First-principles data

According to r²SCAN on HSE06 geometries, the Cu interstitial (Cu_i) in alpha-quartz silicon dioxide (charge 0, spin 1/2, about C2 symmetry, nucleus: O with 2 Si at 1.63 to 1.64 Å and 1 Cu at 2.15 Å, 2.15 Å from the atom with the most spin, mean of 2 alike) (remark: this charge is never the stable one; in a test radical the isotropic part was over 25% off the all-electron value) has an isotropic ¹⁷O hyperfine coupling a of -25.9 MHz and an axial ¹⁷O hyperfine coupling b (A∥ = a + 2b) of -1.99 MHz.
According to r²SCAN+rVV10, wurtzite AlN alloyed with La at 25% of cation sites, where La-containing and La-free basal cation planes alternate (relaxed lattice, Al36La12N48 simulation cell) has a volume per cation site of 25.50 Å³, a c/a ratio of 1.630 and a mean internal parameter u of 0.3788.
According to r²SCAN+rVV10, the reaction C4H10O3P* + H2 → BuPO3H2 + H* at a full inhibitor layer of butylphosphonic acid (bound by BuPO3H2 + OH* → PC4H10O3* + H2O; 5.6 per nm²) on Cu2O(100) with 5.6×10¹⁴ cm⁻² bridging OH (copper native oxide model) (surface cell area 1.43 nm²) has a H-O distance at the transition state (a bond that the reaction forms) of 1.27 Å, a H-Cu distance at the transition state (a bond that the reaction forms) of 1.56 Å, a H-H distance at the transition state (a bond that the reaction breaks) of 1.00 Å, a O-Cu distance at the transition state (a bond that the reaction breaks, shortest of 3) of 2.16 Å, a O-Cu distance at the transition state (a bond that the reaction breaks, longest of 3) of 2.95 Å and a lower bound on the transition state's imaginary frequency of 753 cm-1.
At the r²SCAN ΔSCF on r²SCAN+rVV10 geometries level, a C atom (in CH3; bonded to 3 H, and to Si of the surface) of reacted ZnMe2 (split into CH3Zn (on Si) and CH3 (on Si)) on dimerized Si(100) (2×1) with a monolayer of H, one on each dimer atom (areal coverage of 0.85 per square nanometer) (remark: its lab check passed, but had no case like this; other products may be lower) shows a core-level C 1s binding energy (from the vacuum level of the adsorbate-free surface, calibrated to one measured line) of 289.01 eV.
According to DFT (PBEsol), a S dopant on a Ru site (SRu) in ruthenium monoaluminide (RuAl) [Pm-3m, cubic] (remark: not checked against measurements) has a formation energy relative to that of S's most stable site (extreme Ru-rich limit, where a native defect costs no energy) of 2.53 eV, a formation energy relative to that of S's most stable site (extreme Al-rich limit, where a native defect costs no energy) of 0.26 eV and a formation energy relative to that of S's most stable site (chemical potentials midway between their two extremes) of 1.39 eV.
At the r²SCAN+rVV10 level, SiMe3Cl adsorbed on hydroxylated rutile SnO2(110), with 4.7 terminal OH and 4.7 bridging OH per nm² (associative (non-dissociative) adsorption at 0.78 nm⁻²) (remark: not checked against measurements; depends on the slab's thickness) shows an adsorption energy (negative if bound) of -0.48 eV.
At the r²SCAN with HSE06 band edges level, a B dopant on a Ge site (BGe) in α-quartz germanium oxide (remark: this method missed its lab check) shows a highest stable charge of 1 e and a lowest stable charge of -1 e.
At the ωB97M-V//ωB97X-D3(BJ) level, electron ionization of gaseous Zr(NH2)2 with neutral loss of Zr(NH2) to leave NH2⁺ and 2 free electrons (remark: not checked against measurements; a ground state's spin is unsure; spin-contaminated) shows a thermochemical threshold energy at 0 K of 15.35 eV.
At the dielectric-dependent range-separated hybrid r²SCAN level, Re on W's site beside a vacancy of Se in free-standing monolayer 2H-WSe2 shows a most stable charge with Fermi level in mid gap of 0.00 e, a highest stable charge of 1 e and a lowest stable charge of -1 e.
In experiments on TiRh (Pm-3m), a = 3.126 Å (CsCl type, 1273 K, X-ray diffraction). At the RPBE level, B2 TiRh [Pm-3m, cubic] (remark: the lattice has imaginary phonons at 295 K in one or more functionals) shows a lattice constant a of 3.1323 Å.
At the ωB97X-D3(BJ) level, the WCl4 + SiH3Cl abstraction channel of the gas-phase WCl5 + SiH3 reaction shows a Hirshfeld charge on the W in the first product of 0.48 e, a Si-Cl distance (new bond in the second product) of 2.05 Å, a Si-Cl Mayer bond order (new bond in the second product) of 1.13 and a Hirshfeld charge on the Si in the second product of 0.34 e.
At the a collision-limit estimate on PBE0-D3(BJ) with Lindemann falloff level, the gas-phase reaction Rh(acac)3 → Rh(acac)2 + acac (acac: acetylacetonate) (remark: not checked against measurements) shows a log10 of an upper bound on the rate constant in s⁻¹ (300 °C, in 100 Pa of N2) of -2.9.
At the DFT (PBEsol) level, paired Ca and Si vacancies in calcium disilicide (CaSi2) [R-3m, rhombohedral] (remark: not checked against measurements) shows a binding energy (positive if they attract) (Si vacancy and Ca vacancy) of -0.17 eV.
At the r²SCAN+rVV10 level, the (110) 180° DW in the tetragonal phase of BaTiO3 (under -2% biaxial strain in the plane normal to the polar axis) shows a mean bond length of Ba (inside a domain) of 2.825 Å, a mean bond length of Ti (inside a domain) of 2.001 Å, a mean bond length of Ba (at the wall) of 2.824 Å, a mean bond length of Ti (at the wall) of 2.000 Å, a mean bond length of Ba (at the moving wall's transition state) of 2.824 Å and a mean bond length of Ti (at the moving wall's transition state) of 1.998 Å.
According to r2SCAN meta-GGA, a Ge dangling bond (backed by two Ge and one O) with added OH near the interface of SiO2 on Ge(001) (at a depth of 0.6 Å in the Ge from interface 1) (remark: one site in one model; the site was built around H, so may be tight; a lower structure may be missing; not checked against measurements) has a passivation reaction energy (negative if exothermic) exchanging atoms with O2 molecules and H2 molecules (Fermi level at mid-gap of Ge) of -3.23 eV and a passivation reaction energy (negative if exothermic) from H2O, releasing 1/2 H2 (Fermi level at mid-gap of Ge) of -0.74 eV.
According to RPBE at r²SCAN's lattice, a defect pair of a vanadium dopant on a Si site and the F interstitial in 4H-carborundum (4H structure, net charge +2, Cs-symmetric geometry) has a bond length F-C (at the defect) of 1.467 Å.
According to r²SCAN-D4//ωB97X-D3(BJ), the gas-phase dissociative electron attachment e⁻ + Ru(allyl)Br(CO)3 → Ru(allyl)Br(CO)2⁻ + CO (remark: not checked against measurements) has a thermochemical threshold energy at 0 K of -0.50 eV.
At the HISS level, a water interstitial (H2O or 2 OH) in a-InGaZnO4 (quench rate 270 K ps⁻¹) (at a site beside a void where it rests at charge 0 as two hydroxyls, with O bonded to Ga at 1.99 Å, Zn at 2.02 Å, Zn at 2.03 Å, and O bonded to Ga at 2.03 Å, In at 2.26 Å, In at 2.46 Å) (remark: a learned potential made the glass; not checked against measurements, and a related check on crystals missed; one site in one model) shows an energy as two hydroxyls less that as the whole molecule of -0.80 eV.
At the ωB97X-D3(BJ) level, the ligand redistribution SiH(CH3)3(g) + AlH3(g) → SiH2(CH3)2(g) + AlH2(CH3)(g) shows a Si-C distance (reacting bond in the first reactant) of 1.87 Å, a Si-C Mayer bond order (reacting bond in the first reactant) of 1.11, a Hirshfeld charge on the Si in the first reactant of 0.36 e, a Al-H distance (reacting bond in the second reactant) of 1.59 Å, a Al-H Mayer bond order (reacting bond in the second reactant) of 0.95 and a Hirshfeld charge on the Al in the second reactant of 0.49 e.
According to HSE06 on r²SCAN+rVV10 geometries, anatase TiO2 (stress-free, space group I41/amd) (remark: not checked against measurements) has a calculated band gap of 3.69 eV.
At the RPBE level, Zr on Si's site paired with one Si vacancy in ZrSi [Cmcm] (remark: not checked against measurements) shows a binding energy (positive if they attract) (Si vacancy and Zr on Si's site) of 1.59 eV.
At the DD-PBE0 on r²SCAN geometries level, an isolated Mo atom dissolved interstitially in an amorphous Si-rich SiN:H dielectric (H atomic fraction 13%) (averaged over the lowest-energy site in each cell) (remark: not checked against measurements; the glass is a bond-switching model) shows a transition level above valence band (+2/+1) of 0.89 eV and a transition level above valence band (+1/0) of 1.62 eV.
At the r²SCAN+rVV10 level, atomic Kr (one atom) on free-standing graphene with a single-ring hexavacancy lined by 6 N atoms in place of its rim carbons (physisorbed) shows a distance from the sheet's mid-plane of 2.27 Å, a lateral distance from the defect's centre of 0.01 Å, a Bader charge of Kr of 0.00 e, a shortest distance from the guest Kr to the sheet's N of 3.63 Å, a largest displacement of an atom of the sheet of 0.01 Å and a net spin moment of 0.00 μB.
According to r²SCAN+rVV10//rev-vdW-DF2, the reaction Ni(CH3N(CH2)CH2CH2N(CH3)CH3)Cl2* → NiCl2* + CH3N(CH2)CH2CH2N(CH3)CH3* on Al/Ni-terminated NiAl(110) (remark: this method puts whole depositions too far uphill) has a reaction energy (each species adsorbed separately) of -0.05 eV.